Ca1 P2 Ru2 (space group I4/mmm)
functional: r2SCAN meta-GGA
ħω_max: 52 meV

Nd1 Rh1 Si3 (space group I4mm)
functional: r2SCAN meta-GGA
ħω_max: 51 meV

hexagonal Li2O2 (space group P63/mmc), electrons
functional: PBEsol on HSE06 bands
ħω_max: 100 meV

Ba1 P2 Rh2 (space group I4/mmm)
functional: r2SCAN meta-GGA
ħω_max: 46 meV

Al12 W1 (space group Im-3)
functional: PBEsol + spin-orbit coupling
ħω_max: 47 meV

YNi6Ge4 (space group P-6m2)
functional: r2SCAN meta-GGA
ħω_max: 38 meV

As4 Ca1 Rh6 (space group P-6m2)
functional: r2SCAN meta-GGA
ħω_max: 33 meV

Cu1 Pd1 Rh1 Ti1 (space group Pmmm)
functional: r2SCAN meta-GGA
ħω_max: 37 meV

Ru2 Si2 Tb1 (space group I4/mmm)
functional: r2SCAN meta-GGA
ħω_max: 50 meV

Nb4 Ru1 Ta4 (space group I4/mmm)
functional: PBEsol + spin-orbit coupling
ħω_max: 29 meV

Cu1 Ni2 Ti1 (space group Pmmn)
functional: r2SCAN meta-GGA
ħω_max: 36 meV

Dy1 In1 Mg1 (space group P-62m)
functional: r2SCAN meta-GGA
ħω_max: 36 meV

MoNi3 (space group Pmmn)
functional: r2SCAN meta-GGA
ħω_max: 36 meV

Ir2 Mg1 Rh1 (space group Imm2)
functional: r2SCAN meta-GGA
ħω_max: 50 meV

Ti1 W3 (space group Fm-3m)
functional: PBEsol + spin-orbit coupling
ħω_max: 38 meV

eta-Ti3NiAl2N
functional: r2SCAN meta-GGA
ħω_max: 68 meV

beta-indium monoselenide, p-type conduction
functional: PBEsol on HSE06 bands + spin-orbit coupling
ħω_max: 28 meV

ordered W0.75Mo0.25 (space group P2/m)
functional: r2SCAN meta-GGA
ħω_max: 32 meV

Sc2AsSe (space group P63/mmc)
functional: r2SCAN meta-GGA
ħω_max: 34 meV

CaPt3P (space group P4/nmm)
functional: r2SCAN meta-GGA
ħω_max: 58 meV

Ni2 Pd1 Sb6 (space group P-31m)
functional: r2SCAN meta-GGA
ħω_max: 31 meV

Ir1 P1 Sr1 (space group P213)
functional: r2SCAN meta-GGA
ħω_max: 52 meV

CsCl-type IrGa (space group Pm-3m)
functional: PBEsol + spin-orbit coupling
ħω_max: 31 meV

Ba1 Ge6 (space group Cmcm)
functional: r2SCAN meta-GGA
ħω_max: 30 meV

Bi1 In2 Te1 (space group R-3m)
functional: PBEsol + spin-orbit coupling
ħω_max: 14 meV

N8 Si1 Ti7 (space group Fm-3m)
functional: r2SCAN meta-GGA
ħω_max: 81 meV

Mn1 Mo4 Ta5 (space group P4/mmm)
functional: r2SCAN meta-GGA
ħω_max: 35 meV

paolovite (Pd2Sn)
functional: PBEsol + spin-orbit coupling
ħω_max: 26 meV

TbNiC2 (space group Amm2)
functional: r2SCAN meta-GGA
ħω_max: 170 meV

CoSbTe (space group Pmn21)
functional: r2SCAN meta-GGA
ħω_max: 33 meV

FeB-type hafnium monosilicide
functional: r2SCAN meta-GGA
ħω_max: 52 meV

D024 TiPd3 (space group P63/mmc)
functional: r2SCAN meta-GGA
ħω_max: 30 meV